r2SCAN+rVV10//rev-vdW-DF2 predicts that the conversion of surface-bound SiIN(C(CH3)(NCH(CH3)2))(CH(CH3)2) to surface-bound SiN(C(CH3)(NCH(CH3)2))(CH(CH3)2) plus one iodine adatom on the nickel/silicon-terminated (111) face of NiSi (remark: not checked against measurements; the surface itself rearranges) has a ΔE_rxn (species adsorbed separately) of -1.05 eV.

r2SCAN+rVV10 predicts that the reaction Si-N + HF → Si-F + H-N of one molecule with one Si-N bond in vitreous Hf2Si2O5N2 (at one 1.71 Å bond picked for a low transition state, with the attacked Si bonded to 1 O and 3 N, and the leaving N to 1 Si and 2 Hf at angles of 122° and 130° to the bond) (remark: this method missed its lab check on reaction energies; a learned potential made the glass; the search is unsure in glasses with a metal; the molecule splits at another bond first; the attacked bond doesn't fully break) has a reaction energy relative to the gas-phase molecule and the pristine glass (negative = exothermic) of -1.11 eV.

RPBE//rev-vdW-DF2 predicts that H atom transfer from adsorbed CH3CCH to the Si-terminated TaSi2(10-12) surface, leaving CH2CCH* (remark: not checked against measurements; the surface itself rearranges) has a ΔE_rxn (species adsorbed separately) of 0.45 eV.

r2SCAN+rVV10 gives the etch step *WF2 + *F → WF3(g) (the W is an adatom, and takes F from the terrace) on W(110) with 0.9 F per nm² on its terrace (1.13 nm² cell) (remark: not checked against measurements) an energy change of the surface reaction up to the adsorbed products, without desorption of 0.06 eV.

rev-vdW-DF2//r2SCAN+rVV10 predicts that the reaction Hf(OtBu)4 → Hf(OtBu)3* + OtBu* (Hf(OtBu)4 = tetrakis(tert-butoxo)hafnium) on clean Ru(0001) (1.57 nm² supercell) (remark: not checked against measurements) has a ΔE, separated reactants → adsorbed products, annealed surface of -2.49 eV.

RPBE//rev-vdW-DF2 predicts that CHCHCHC(a) → CHCHC(a) + CH(a) on the (110) face of CsCl-prototype RuSi terminated by both Ru and Si (remark: not checked against measurements) has a ΔE_rxn (species adsorbed separately) of 0.34 eV.

RPBE//rev-vdW-DF2 predicts that the reaction CHOH* → CH* + OH* on Rh(211) (remark: not checked against measurements) has a ΔE_rxn (species adsorbed separately) of -0.57 eV.

optB88-vdW//rev-vdW-DF2 predicts that O atom transfer from adsorbed HCHO to the Si-terminated Mo3Si(110) surface, leaving CH2* (remark: not checked against measurements) has a ΔE_rxn (species adsorbed separately) of -0.84 eV.

rev-vdW-DF2 gives the reaction SiCl2N(C(CH3)(NCH(CH3)2))(CH(CH3)2)* → iPr-amd* + SiCl2* on Co/Si-terminated CoSi(100) (iPr-amd: N,N'-diisopropylacetamidinate) (remark: not checked against measurements) a ΔE_rxn (species adsorbed separately) of -0.15 eV.

rev-vdW-DF2 on r2SCAN+rVV10 geometries predicts that the reaction Si-Si + H2O → Si-OH + H-Si of one molecule with one Si-Si bond in hydrogenated a-SiC containing 42 atom % H (Si40C44H60 supercell) (one site selected for a low-lying transition state, d(Si–Si) = 2.4 Å, attacked Si with 3 C and 1 Si neighbors, leaving Si with 3 C and 1 Si, ∠ at the latter = 96°, 101° and 118° from this bond) (remark: the same calculation in r2SCAN+rVV10 missed its lab check on reaction energies; the glass is a bond-switching model) has a reaction energy relative to the gas-phase molecule and the pristine glass (negative = exothermic) of -0.09 eV.

RPBE//rev-vdW-DF2 predicts that the reaction Sc(Cp)* + H* → Sc* + CpH* on Sc/Si-terminated ScSi(010) (axes c < a < b) (remark: this method puts whole depositions too far uphill; the program warned about an electronic state) has a ΔE_rxn (species adsorbed separately) of 2.03 eV.

rev-vdW-DF2//r2SCAN+rVV10 gives the reaction N-H* + Si2H6 → N-SiH3* + SiH4 on a-Si3N4 surface bearing 4.3 NH2 groups and 4.3 NH groups per nm² (1.16 nm² supercell) (remark: not checked against measurements; its edge-sharing tetrahedra may be unusually reactive; one patch of a glass that a learned potential made; the slab has a lower form) an energy of the adsorbed products relative to the separated reactants of -0.91 eV, an overall energy change of reaction from isolated reactants to isolated products of -0.69 eV and a byproduct desorption energy, E_des of 0.22 eV.

r2SCAN+rVV10//rev-vdW-DF2 gives the reaction Rh(C2H4)2(Cp)* + H* → Rh(C2H4)2* + CpH* on Al/Rh-terminated RhAl(110) (remark: this method puts whole depositions too far uphill) a ΔE_rxn (species adsorbed separately) of -1.70 eV.

RPBE//rev-vdW-DF2 gives *SiH2Cl → *SiHCl + *H over Mo(321) (remark: not checked against measurements) a ΔE_rxn (species adsorbed separately) of -0.44 eV.

rev-vdW-DF2 predicts that the reaction HCOO* → CO2* + H* on Co(0001) (remark: not checked against measurements) has a ΔE_rxn (species adsorbed separately) of 0.27 eV.

r2SCAN+rVV10//rev-vdW-DF2 gives the reaction Al(CH3CH(CH2)CH3)(acac)* → Al(CH3CH(CH2)CH3)* + acac* on Al/Ni-terminated NiAl(110) (acac: acetylacetonate) (remark: this method puts whole depositions too far uphill) a ΔE_rxn (species adsorbed separately) of 0.90 eV.

ωB97M-V//r2SCAN+rVV10 predicts that the reaction Mo(MeCp)(CO)2(NO) → Mo(MeCp)(CO)(NO)* + CO (Mo(MeCp)(CO)2(NO) = dicarbonyl(methylcyclopentadienyl)(nitrosyl)molybdenum) on Si(100) (2×1) reconstructed surface with every dimer atom capped by one H (1.18 nm² supercell) (remark: not checked against measurements) has an energy of the adsorbed products relative to the separated reactants of -0.13 eV, an overall energy change of reaction from isolated reactants to isolated products of 0.01 eV and a byproduct desorption energy, E_des of 0.14 eV.

rev-vdW-DF2//r2SCAN+rVV10 gives the reaction RuO4 → RuO4* (with its Ru=O added across a bond of the surface's Si, which opens) on amorphous SiO2 surface with a Si-CH3 density of 4.1 nm⁻² (1.45 nm² supercell) (remark: not checked against measurements; may include the release of crowding strain; one patch of a glass that a learned potential made; the slab may have a lower form) an energy of the adsorbed products relative to the separated reactants of 0.52 eV.

rev-vdW-DF2 predicts that breakdown of Ir(CH2CHCH2)(CO)2 already adsorbed on iridium (111) into Ir(CO)2* and CH2CHCH2* (remark: this method puts whole depositions too far uphill) has a ΔE_rxn (species adsorbed separately) of 0.03 eV.

optB88-vdW//rev-vdW-DF2 predicts that the reaction CHC* → CH* + C* on Al-terminated RuAl(100) (remark: not checked against measurements) has a ΔE_rxn (species adsorbed separately) of 0.88 eV.

rev-vdW-DF2//r2SCAN+rVV10 predicts that the reaction O-H* + Hf(NMe2)4 → O-Hf(NMe2)3* + HNMe2 (Hf(NMe2)4 = tetrakis(dimethylamido)hafnium) at a full inhibitor layer of methoxytrimethylsilane (bound by SiMe3(OMe) + H* → SiC3H9* + CH4O; 2.5 per nm²) on a-HfO2 slab with 6.7 surface OH per nm² (1.19 nm² supercell) (remark: not checked against measurements; a surface atom is drawn up, over an unknown barrier; one patch of a glass that a learned potential made) has an energy of the adsorbed products relative to the separated reactants of -0.27 eV and an overall energy change of reaction from isolated reactants to isolated products of 0.06 eV.

ωB97M-V//r2SCAN+rVV10 predicts that the reaction Ru(tmm)(CO)3 → Ru(tmm)(CO)2* + CO (Ru(tmm)(CO)3 = tricarbonyl(trimethylenemethane)ruthenium) on NH2/OH/NH-terminated amorphous Si2N2O (1.7, 3.4 and 3.4 groups/nm², respectively) (1.18 nm² supercell) (remark: not checked against measurements; its edge-sharing tetrahedra may be unusually reactive; one patch of a glass that a learned potential made; the slab has a lower form) has an energy of the adsorbed products relative to the separated reactants of 0.33 eV, an overall energy change of reaction from isolated reactants to isolated products of 0.53 eV and a byproduct desorption energy, E_des of 0.20 eV.

RPBE//rev-vdW-DF2 predicts that SiClN(C(CH3)(NCH3))(CH3)* → SiN(C(CH3)(NCH3))(CH3)* + Cl* on Si-terminated RhSi(011) (MnP-type, b < a < c) (remark: not checked against measurements) has a ΔE_rxn (species adsorbed separately) of -0.38 eV.

optB88-vdW//rev-vdW-DF2 gives SiH3OH(ads) → SiH2OH(ads) + H(ads) on Si-terminated tetragonal WSi2(112) (remark: not checked against measurements) a ΔE_rxn (species adsorbed separately) of -0.95 eV.